Formula	Symmetry	System	Method	Result
ordered In0.25Al0.75P	P-43m	holes	PBEsol on HSE06 bands + spin-orbit coupling	drift mobility at 300 K 92 cm²/(V s); weighted mobility at 300 K 180 cm²/(V s); diffusion coefficient at 300 K 2.4 cm²/s; momentum relaxation time at 300 K 39 fs; acoustic branches share of resistance to nearest 5 percent 25; conductivity mass at 300 K 0.75 m_e
1T-HfS2	P-3m1	electrons	HSE06 + spin-orbit coupling	Seebeck coefficient at 300 K (doping 1e+18 per cm³) -605 μV/K; Seebeck coefficient at 300 K (doping 1e+19 per cm³) -408 μV/K; Seebeck coefficient at 300 K (doping 1e+20 per cm³) -220 μV/K; Seebeck coefficient at 300 K (doping 1e+21 per cm³) -84 μV/K